crystal, space group, case, theory, result
GaAl2As3, I-4m2, -, DFT (PBEsol), aggregate shear-wave velocity VS 3.102 km/s; Debye temperature from elastic constants 361.7 K
B2AsSb, P-4m2, "+3% biaxial strain in (100), no Poisson relaxation", HSE06@PBE, computed direct band gap 1.270 eV
TiMoN, P3m1, constrained to the TiMoC lattice, DFT (PBEsol), density of states within about 0.2 eV of the Fermi energy 0.436 states/eV per atom; average Fermi velocity 4.823 10⁵ m/s; direction-averaged ωp 4.970 eV; in-plane Drude plasma frequency 4.853 eV; unscreened plasma frequency along c 5.195 eV; mean ρ0 × λ over crystal directions 10.64 10⁻¹⁶ Ω m²
LaYO3, P3m1, under an applied pressure of 1.5 GPa, DFT (PBEsol), lowest zone-center optical phonon frequency (negative if imaginary) 122.0 1/cm; Tr(κL)/3 at 300 K 5.655 W/m-K; in-plane (⊥ c) lattice thermal conductivity at 300 K 5.584 W/m-K; phonon thermal conductivity along the c-axis at 300 K 5.797 W/m-K; mean κ_lat of the monoisotopic crystal at T = 300 K 5.656 W/m-K